Computed values

| Compound | Space group | Method | Result |
|---|---|---|---|
| Cs2K3PuO6 | C2/m | r2SCAN | NV (300 K) 7.3e+20 cm^-3; valence-band separation Ev1 − Ev2 within the VBM spin channel 0.01 eV; energy distance to the opposite-spin VBM 0.04 eV |
| LiRa3IrO6 | C2/c | HSE06 | largest absolute integrated magnetization in any Ir atomic sphere 0.89 μB; largest absolute integrated magnetization in any O atomic sphere 0.19 μB |
| Rb2BaTa2O7 | I4/mmm | HSE06 | calculated bandgap 3.6 eV |
| CoNi3 | I4/mmm | r2SCAN | N(EF) 1.17 per eV per atom |
| AgCuHfSe3 | Cmcm | r2SCAN shifted to the HSE06 gap | index of refraction along a at a wavelength of 589 nm 4.13; index of refraction along b at a wavelength of 589 nm 3.50; refractive index at 589 nm for light polarized along c 4.50 |
| Ca2Pt3ZnAl4 | P-4m2 | r2SCAN | mean Bader atomic volume of calcium 13.6 Å³; mean Bader atomic volume of platinum 35.4 Å³; mean Bader atomic volume of zinc 19.9 Å³; mean Bader atomic volume of aluminum 8.5 Å³ |
| MnTi(PO4)2 | R3 | r2SCAN+U | elastic stiffness constant C11 205 GPa; elastic stiffness constant C12 85.2 GPa; elastic stiffness constant C13 80.5 GPa; elastic stiffness constant C33 185 GPa; elastic stiffness constant C44 49.2 GPa; elastic stiffness constant C14 -2.4 GPa |
| Ba3Au4As4 | C2/m | r2SCAN+rVV10 | Ba 5p orbital occupancy per atom 6.0; barium 5p band centre (filled states only, Fermi level at zero) -13.89 eV; Au 5d orbital occupancy per atom 9.7; gold 5d band centre (filled states only, Fermi level at zero) -4.94 eV; As 4s orbital occupancy per atom 1.8; arsenic 4s band centre (filled states only, Fermi level at zero) -11.21 eV |
| Pd2Pt3Cu3 | C2/m | r2SCAN | L* 85; a* value 1; b* value 3; C* value in CIELAB color space 4 |
| PbAlOsO6 | P312 | r2SCAN | magnetic moment 0.0 μB per atom |
| BaCuP | P63/mmc | r2SCAN | ratio of bulk to shear moduli (K/G) 1.57; speed of sound (longitudinal) 4.62 km s⁻¹; sound velocity vT (shear mode) 2.72 km s⁻¹; mean sound speed 3.01 km s⁻¹; ΘD 314 K; lower limit of lattice thermal conductivity 0.69 W/(m·K) |
| BaCaBe2(BO3)2F2 | P-3c1 | r2SCAN | E_form -3.2 eV/atom |
| Li5FeF8 | Cmmm | HSE06 | calculated smallest valence-to-conduction band separation at the same k-point 5.15 eV |
| monazite-type cerium arsenate | - | r2SCAN+U | ratio of bulk to shear moduli (K/G) 2.23; speed of sound (longitudinal) 5.50 km s⁻¹; sound velocity vT (shear mode) 2.92 km s⁻¹; mean sound speed 3.26 km s⁻¹; ΘD 406 K; lower limit of lattice thermal conductivity 1.1 W/(m·K) |
| CsNb4Br11 | Pmma | r2SCAN+rVV10 | electron effective mass along the b axis 1.7 m_0; conduction-band effective mass along c 2.1 m_0; electron effective mass me* along the a direction 10 m_0 |
| PdTcO5 | P1 | r2SCAN+rVV10 | effective hole mass in the layer plane 2.2 m_0; density-of-states mass md* for holes 7.7 m_0; NV (300 K) 5.3e+20 cm^-3; valence-band separation Ev1 − Ev2 within the VBM spin channel 0.09 eV; energy distance to the opposite-spin VBM 0.00 eV |
| C11H8IN3O | P-1 | r2SCAN+rVV10 | effective mass of electrons 7.30 m_0 |
| Ti15Si9C | P63mc | r2SCAN | N(EF) 0.58 per eV per atom |
| CoAlCr4S8 | F-43m | r2SCAN | ∂Eg/∂p 5.4 meV/GPa; calculated dE_g/d ln V -0.52 eV; calculated V(∂Eg^dir/∂V) 0.96 eV; d ln μ/d ln V of the magnetic moment μ 0.47; B 96.7 GPa |
| CsCrVCl6 | P312 | r2SCAN+U+rVV10 shifted to the HSE06 gap | long-wavelength limit of the optical refractive index n∞ 1.79; high-frequency dielectric constant ε∞ 3.22; refractive index n (λ = 589 nm) 2.48; long-wavelength Δn 0.088; Δn(589 nm) 1.038; direct absorption edge (α = 1 μm⁻¹) 2.02 eV |
| Sr6RhSb2 | P-62m | r2SCAN+rVV10 | magnetic moment 0.0 μB per atom |
| LaMgGeSi | I41/amd | r2SCAN | reflectance at a wavelength of 450 nm 50 %; reflectance at a wavelength of 550 nm 50 %; reflectance at a wavelength of 633 nm 50 %; reflectance at a wavelength of 650 nm 50 % |
| La6Mg23Bi | Fm-3m | r2SCAN | ε2^inter(3 eV) 9.8; ε2^inter(5 eV) 2.8 |
| Y6Pd13Ga4 | Im-3m | r2SCAN | elastic stiffness constant C11 166 GPa; elastic stiffness constant C12 104 GPa; elastic stiffness constant C44 58.7 GPa |
| Tl2SrNpF8 | Pmmm | HSE06 | calculated smallest valence-to-conduction band separation at the same k-point 3.46 eV |
| CaHgBr2 | R-3m | r2SCAN+rVV10 | dNN(Ca–Br) 2.88 Å; dNN(Hg–Br) 3.84 Å |
| KMn2Cr3Te8 | C2/m | r2SCAN+rVV10 | magnetic moment 1.2 μB per atom |
| Hf2ZrTaFe8 | P3m1 | r2SCAN | Zr local moment -0.56 μB; Ta local moment -0.70 μB |
| IrWTe4 | Cm | r2SCAN+rVV10 | compression modulus 39 GPa |
| LaHfF7 | P21 | r2SCAN | dNN(Hf–F) 2.00 Å; dNN(La–F) 2.32 Å |
| K2PbCoCl6 | P-1 | r2SCAN+U+rVV10 shifted to the HSE06 gap | long-wavelength limit of the optical refractive index n∞ 1.83; high-frequency dielectric constant ε∞ 3.34; refractive index n (λ = 589 nm) 1.87; long-wavelength Δn 0.026; Δn(589 nm) 0.029; νd 25 |
| NASICON-type silver titanium phosphate | - | GW (G₀W₀@r2SCAN) | calculated smallest valence-to-conduction band separation at the same k-point 4.57 eV; quasiparticle residue at the top of the valence band 0.75; quasiparticle weight at the conduction band minimum 0.72; calculated band gap with SOC 4.45 eV; calculated min. direct gap (incl. SOC) 4.50 eV |